DFT results

Compound, Symmetry, System, Functional, Result
GaB5P3As3, P3m1, "Zn substituting for B (site 3 of 5), 1 in 15", GFN1-xTB (tight binding), density of states within about 0.4 eV of the Fermi level 0.076 states/eV per atom
KRb3NiHgO4, Amm2, -, PBE, volume 24 Å³/atom
(10-10) ordered Sn0.25Si0.75 surface, P-3m1, 7.0-Å-thick slab passivated with hydrogen, PBE, electron affinity 3.8 eV
ScInO3, R3c, -, PBEsol, elastic constant C44 71.26 GPa; Poisson's ratio (Hill average) 0.322; longitudinal speed of sound in a polycrystal 6.890 km/s; transverse speed of sound in a polycrystal 3.527 km/s; elastic Debye temperature 511.8 K